First-principles data

Calculations on CuIn3S5 (C222) with a calculation of effective masses (r²SCAN on HSE06+D3's structure, without spin-orbit coupling) yield a smallest principal effective mass of holes of 1.04 m0, an energy separation to the next band at the valence band maximum of 0.00 eV, a smallest vertical gap to the next band up among states near the conduction band edge of 1.32 eV, a smallest separation ΔE_min to the next band for near-edge hole states of 0.00 eV, a magnitude of the exchange splitting of the conduction band edge of 0.00 eV and a magnitude of the exchange splitting of the valence band edge of 0.00 eV.
Calculations on BaB2C4 (Amm2) with r2SCAN yield a heat of formation of -0.29 eV atom⁻¹.
Calculations on Sc3Ti2N5 (I4/mmm) with r2SCAN yield a heat of formation of -2.07 eV atom⁻¹.
With r²SCAN+rVV10, we obtain for Chevrel-phase Mo3Te4 a maximum plasma frequency over all directions of 1.27 eV and a largest minus smallest principal plasma frequency of 0.45 eV.